Simulation summary

When a pair made of Hf-site In and Hf-site Y (InHf–YHf) in monoclinic hafnia (charge -1, spin 1/2, about C1 symmetry, nucleus: Hf with 7 O at 2.03 to 2.24 Å, 2.13 Å from the atom with the most spin) is calculated with DD-PBE0 on HSE06 geometries (remark: this charge is never the stable one; the isotropic part lacks core polarization), the isotropic hyperfine coupling constant of ¹⁷⁷Hf is -16.3 MHz and the axial part (A∥ − A_iso)/2 of the ¹⁷⁷Hf hyperfine tensor is 0.24 MHz.